tetragonal Sc₈Fe₃RuPd₄ [I4/mmm] (uniaxial strain ∥ [001]: +1%, transverse dimensions constant) was studied in r²SCAN, where its average nearest-neighbor distance ⟨dNN⟩ equals 2.749 Å, its shortest Pd–neighbor distance in the first coordination shell equals 2.842 Å and its d_max from Pd to its first coordination shell equals 3.237 Å.
Within GGA-PBEsol, RbPtO6I [P312] (on the lattice of KPtO6I) is found to have an average nearest-neighbor distance ⟨dNN⟩ of 2.022 Å and an average nearest-neighbor distance at the 6-coordinate Rb site of 2.722 Å.
Within r²SCAN, trigonal ZnBi₂ [P3̄m1] ([11̄00], [0001] shear strain component = +5.4%) is found to have an average nearest-neighbor distance ⟨dNN⟩ of 2.789 Å, a shortest Bi–neighbor distance in the first coordination shell of 2.789 Å and a d_max from Bi to its first coordination shell of 3.120 Å.
Within r²SCAN, trigonal ordered HfSe₀.₅S₀.₅ [P3̄m1] (at the lattice parameters of Ti₂SeS) is found to have an average nearest-neighbor distance ⟨dNN⟩ of 2.530 Å and an average nearest-neighbor distance at the 6-coordinate Hf site of 2.539 Å.
Within HSE, trigonal PbZn₃SSe₃ [P3m1] (at the lattice parameters of PbCd₃SSe₃) is found to have an average nearest-neighbor distance ⟨dNN⟩ of 2.636 Å and an average nearest-neighbor distance at the 4-coordinate Zn site of 2.603 Å.
Within HSE, rhombohedral Be₃Zn₄S₅Se₂ [R3m] ([11̄00], [0001] shear strain component = +6.75%) is found to have an average nearest-neighbor distance ⟨dNN⟩ of 2.224 Å, a shortest Be–neighbor distance in the first coordination shell of 2.085 Å and a d_max from Be to its first coordination shell of 2.284 Å.
Within GGA-PBEsol, orthorhombic ordered Ge₀.₅Si₀.₅O₂ [C222₁] (+1.5% biaxial (010) strain at constant perpendicular cell length) is found to have an average nearest-neighbor distance ⟨dNN⟩ of 1.649 Å, a shortest O–neighbor distance in the first coordination shell of 1.630 Å and a d_max from O to its first coordination shell of 1.743 Å.
Within HSE, tetragonal Na₄TeO₅ [I4] (+1% biaxial (110) strain at constant perpendicular cell length) is found to have an average nearest-neighbor distance ⟨dNN⟩ of 2.059 Å, a shortest Na–neighbor distance in the first coordination shell of 2.306 Å and a d_max from Na to its first coordination shell of 2.810 Å.
Within GGA-PBEsol, hexagonal LaGa₂ [P6/mmm] (at the lattice parameters of CaGa₂) is found to have an average nearest-neighbor distance ⟨dNN⟩ of 2.726 Å and an average nearest-neighbor distance at the 12-coordinate La site of 3.187 Å.
PdCu8 [I4/mmm] (+2.4% uniaxial strain along [001], other dimensions held) was studied in r²SCAN, where its average nearest-neighbor distance ⟨dNN⟩ equals 2.523 Å, its shortest Pd–neighbor distance in the first coordination shell equals 2.591 Å and its d_max from Pd to its first coordination shell equals 2.623 Å.
Within GGA-PBEsol, wolframite nickel tungstate (AFM ↑↓↑↓) is found to have an average nearest-neighbor distance ⟨dNN⟩ of 1.878 Å.
laitakarite (Bi₄Se₃) (uniaxial strain ∥ [0001]: +2.4%, transverse dimensions constant) was studied in r²SCAN+D3(BJ), where its average nearest-neighbor distance ⟨dNN⟩ equals 2.950 Å, its shortest Bi–neighbor distance in the first coordination shell equals 2.887 Å and its d_max from Bi to its first coordination shell equals 3.095 Å.
tetragonal CaCoAgSi₂ [I4̄m2] (at the lattice parameters of CaCoCuSi₂) was studied in r²SCAN, where its average nearest-neighbor distance ⟨dNN⟩ equals 2.468 Å and its average nearest-neighbor distance at the 4-coordinate Ag site equals 2.374 Å.
tetragonal sodium niobate [P4mm] ([001], [110] shear strain component = +5.4%) was studied in HSE, where its average nearest-neighbor distance ⟨dNN⟩ equals 1.986 Å, its shortest O–neighbor distance in the first coordination shell equals 1.822 Å and its d_max from O to its first coordination shell equals 2.031 Å.
tetragonal Nd₄InTe₂S [I4/mmm] (at the lattice parameters of La₄InTe₂S) was studied in GGA-PBEsol, where its average nearest-neighbor distance ⟨dNN⟩ equals 3.031 Å and its average nearest-neighbor distance at the 6-coordinate Nd site equals 3.144 Å.
hexagonal DyFe₃B₂ [P6/mmm] ([112̄0], [0001] shear strain component = +2.25%) was studied in GGA-PBEsol, where its average nearest-neighbor distance ⟨dNN⟩ equals 2.174 Å, its shortest B–neighbor distance in the first coordination shell equals 2.031 Å and its d_max from B to its first coordination shell equals 2.071 Å.